According to r2SCAN+rVV10//rev-vdW-DF2, NbOCl3(s) (chain compound of P-421m symmetry, 4 formula units per primitive unit cell) (remark: the same calculation in rev-vdW-DF2 missed its lab check on differences between like compounds; melting and decomposition are ignored; the crystal's vibrations may need more k-points) has a log10 of the vapor pressure in Pa at 25 °C of -6.8, a log10 of the vapor pressure in Pa at 125 °C of -1.2, a log10 of the vapor pressure in Pa at 175 °C of 0.6, a log10 of the vapor pressure in Pa at 225 °C of 2.1 and a T_sub(P_vap = 1 Torr) of 500 K. At the hybrid DFT (HSE06) level, O vacancy near the amorphous Al2O3/amorphous In3GaZn2O8 interface (distance to interface 1 = 0.1 Å, in a-In3GaZn2O8, nearest neighbors 1 × Al, 1 × Ga, 1 × In) (remark: one site in one model; one charge is only metastable; the glass itself may hold the carrier; a lower structure may be missing; this method missed its lab check; includes rebonding) shows a configuration-coordinate difference ΔQ between the +2 and 0 charge states of 19.4 amu^½ Å.